formula & system & functional & remark & initial-state Zn 1s core-level binding energy shift relative to the Zn average in the defect-free film [eV] & initial-state ΔBE(Zn 1s) vs. the same atom without the defect [eV] \\
\hline
non-crystalline InGaZnO4 formed by cooling at 3 kelvin per picosecond & Zn atom (bonded to 4 O; 3.36 Å from the defect) at interstitial H (charge -1; as H on metal; nearest metals Zn at 1.6 Å, Zn at 1.8 Å, Ga at 3.0 Å, Zn at 3.4 Å and Zn at 3.4 Å) & r2SCAN & not checked against measurements; a learned potential made the glass; usually not the lowest form at this charge; includes a lasting rearrangement of the glass; without the cell's charged background, about 0.2 eV higher per unit of positive charge; with the core hole its sign may differ & 0.14 & 0.00 \\
amorphous phase of In-Ga-Zn-O with 1:3:6 cation stoichiometry & Zn atom (bonded to 4 O; 3.94 Å from the defect) at interstitial H (charge +1; as a hydroxyl; nearest metals Zn at 2.4 Å, Zn at 2.5 Å, Zn at 2.5 Å, Zn at 2.6 Å and Ga at 2.8 Å) & r2SCAN & not checked against measurements; a learned potential made the glass; without the cell's charged background, about 0.2 eV higher per unit of positive charge; with the core hole its sign may differ & -0.16 & 0.04 \\
amorphous indium zinc oxide with an atomic In:Zn ratio of 1:3 & Zn atom (bonded to 4 O; 3.74 Å from the defect) at interstitial H (charge -1; as H on metal; nearest metals Zn at 1.6 Å, Zn at 1.8 Å, In at 2.2 Å, Zn at 2.6 Å and Zn at 3.4 Å) & r2SCAN & not checked against measurements; a learned potential made the glass; usually not the lowest form at this charge; includes a lasting rearrangement of the glass; without the cell's charged background, about 0.2 eV higher per unit of positive charge; with the core hole its sign may differ & -0.08 & 0.03 \\
amorphous phase of In-Ga-Zn-O with 3:1:2 cation stoichiometry & Zn atom (bonded to 4 O; 3.67 Å from the defect) at interstitial H (charge +1; as a hydroxyl; nearest metals Zn at 2.2 Å, Ga at 2.5 Å, Ga at 2.8 Å, Zn at 2.8 Å and In at 3.0 Å) & r2SCAN & not checked against measurements; a learned potential made the glass; without the cell's charged background, about 0.2 eV higher per unit of positive charge; with the core hole its sign may differ & -0.14 & -0.16 \\
amorphous phase of In-Ga-Zn-O with 5:1:6 cation stoichiometry & Zn atom (bonded to 5 O; to 4 O without the defect; 2.61 Å from the defect) at interstitial H (charge -1; as a hydroxyl; nearest metals In at 2.5 Å, In at 2.6 Å, Zn at 2.6 Å, Zn at 2.7 Å and In at 2.9 Å) & r2SCAN & not checked against measurements; a learned potential made the glass; it may ionize in a larger cell; metals trap two of the electrons, and in HSE06 such forms are almost never as stable as charge +1; includes a lasting rearrangement of the glass; without the cell's charged background, about 0.2 eV higher per unit of positive charge; with the core hole its sign may differ & -0.39 & -0.31 \\
amorphous In-Ga-Zn oxide (In:Ga:Zn = 2:1:1) & Zn atom (bonded to 3 O; to 4 O without the defect; 2.94 Å from the defect) at interstitial H (charge -1; as a hydroxyl; nearest metals Ga at 2.4 Å, In at 2.7 Å, In at 2.9 Å, Zn at 2.9 Å and In at 3.1 Å) & r2SCAN & not checked against measurements; a learned potential made the glass; the structure isn't a minimum in HSE06; it may ionize in a larger cell; metals trap two of the electrons, and in HSE06 such forms are almost never as stable as charge +1; includes a lasting rearrangement of the glass; without the cell's charged background, about 0.2 eV higher per unit of positive charge; with the core hole its sign may differ & 0.30 & 0.47 \\
amorphous phase of In-Ga-Zn-O with 3:1:1 cation stoichiometry & Zn atom (bonded to 4 O; 2.84 Å from the defect) at interstitial H (charge +1; as a hydroxyl; nearest metals In at 2.5 Å, Zn at 2.6 Å, In at 2.8 Å, In at 2.8 Å and Zn at 2.8 Å) & r2SCAN & not checked against measurements; a learned potential made the glass; includes a lasting rearrangement of the glass; without the cell's charged background, about 0.2 eV higher per unit of positive charge; with the core hole its sign may differ & -0.03 & 0.04 \\
amorphous phase of In-Ga-Zn-O with 1:1:4 cation stoichiometry & Zn atom (bonded to 4 O; 3.30 Å from the defect) at an O vacancy holding one H (charge -1; as H on metal; the missing O was bonded to 4 Zn; nearest metals Zn at 1.1 Å, Zn at 1.6 Å, Zn at 2.2 Å, Zn at 3.2 Å and Zn at 3.3 Å) & r2SCAN & not checked against measurements; a learned potential made the glass; metals trap two of the electrons, and in HSE06 such forms are almost never as stable as charge +1; includes a lasting rearrangement of the glass; without the cell's charged background, about 0.2 eV higher per unit of positive charge; with the core hole its sign may differ & -0.26 & 0.04 \\
amorphous gallium zinc oxide with an atomic Ga:Zn ratio of 2:1 & Zn atom (neighbours O at 1.93, 1.99 and 2.09 Å; H at 1.72 Å; nearest metal Zn at 2.71 Å; 1.72 Å from the defect) at interstitial H (charge -1; as H on metal; nearest metals Zn at 1.7 Å, Zn at 1.8 Å, Zn at 1.9 Å, Ga at 3.1 Å and Ga at 3.5 Å) & r2SCAN & not checked against measurements; a learned potential made the glass; usually not the lowest form at this charge; includes a lasting rearrangement of the glass; without the cell's charged background, about 0.2 eV higher per unit of positive charge; with the core hole its sign may differ & 0.34 & 0.77 \\
amorphous In-Ga-Zn oxide (In:Ga:Zn = 4:2:3) & Zn atom (bonded to 3 O; to 4 O without the defect; 2.50 Å from the defect) at interstitial H (charge -1; as a hydroxyl; nearest metals Ga at 2.3 Å, Zn at 2.5 Å, Zn at 2.5 Å, Zn at 2.5 Å and Ga at 2.6 Å) & r2SCAN & not checked against measurements; a learned potential made the glass; it may ionize in a larger cell; metals trap two of the electrons, and in HSE06 such forms are almost never as stable as charge +1; without the cell's charged background, about 0.2 eV higher per unit of positive charge; with the core hole its sign may differ & 0.43 & 0.48 \\
amorphous In-Zn oxide (In:Zn = 1:1) & Zn atom (bonded to 4 O; 2.66 Å from the defect) at interstitial H (charge +1; as a hydroxyl; nearest metals Zn at 2.5 Å, Zn at 2.6 Å, Zn at 2.6 Å, Zn at 2.7 Å and Zn at 2.7 Å) & r2SCAN & not checked against measurements; a learned potential made the glass; the structure isn't a minimum in HSE06; includes a lasting rearrangement of the glass; without the cell's charged background, about 0.2 eV higher per unit of positive charge; with the core hole its sign may differ & 0.48 & 0.26 \\
amorphous gallium zinc oxide with an atomic Ga:Zn ratio of 1:1 & Zn atom (bonded to 4 O; 3.40 Å from the defect) at interstitial H (charge -1; as a hydroxyl; nearest metals Ga at 2.4 Å, Zn at 2.4 Å, Ga at 2.7 Å, Ga at 2.8 Å and Ga at 2.8 Å) & r2SCAN & not checked against measurements; a learned potential made the glass; metals trap two of the electrons, and in HSE06 such forms are almost never as stable as charge +1; includes a lasting rearrangement of the glass; without the cell's charged background, about 0.2 eV higher per unit of positive charge; with the core hole its sign may differ & 0.28 & 0.19 \\
amorphous phase of In-Ga-Zn-O with 1:3:2 cation stoichiometry & Zn atom (bonded to 4 O; 3.49 Å from the defect) at an O vacancy holding one H (charge -1; as H on metal; the missing O was bonded to 1 In, 1 Ga and 2 Zn; nearest metals Zn at 1.4 Å, Ga at 1.6 Å, Zn at 2.3 Å, In at 2.4 Å and Ga at 3.4 Å) & r2SCAN & not checked against measurements; a learned potential made the glass; it may ionize in a larger cell; metals trap two of the electrons, and in HSE06 such forms are almost never as stable as charge +1; without the cell's charged background, about 0.2 eV higher per unit of positive charge; with the core hole its sign may differ & -0.05 & -0.05 \\
amorphous indium zinc oxide with an atomic In:Zn ratio of 1:5 & Zn atom (bonded to 4 O; 3.11 Å from the defect) at an O vacancy holding one H (charge +1; as H on metal; the missing O was bonded to 4 Zn; nearest metals Zn at 1.8 Å, Zn at 1.8 Å, Zn at 2.4 Å, Zn at 2.9 Å and Zn at 3.1 Å) & r2SCAN & not checked against measurements; a learned potential made the glass; without the cell's charged background, about 0.2 eV higher per unit of positive charge; with the core hole its sign may differ & -0.03 & 0.01 \\
amorphous phase of In-Ga-Zn-O with 2:2:1 cation stoichiometry & Zn atom (bonded to 4 O; 3.61 Å from the defect) at interstitial H (charge -1; as a hydroxyl; nearest metals Ga at 2.3 Å, In at 2.4 Å, In at 2.4 Å, Zn at 2.5 Å and Ga at 2.5 Å) & r2SCAN & not checked against measurements; a learned potential made the glass; it may ionize in a larger cell; metals trap two of the electrons, and in HSE06 such forms are almost never as stable as charge +1; without the cell's charged background, about 0.2 eV higher per unit of positive charge; with the core hole its sign may differ & -0.51 & 0.01 \\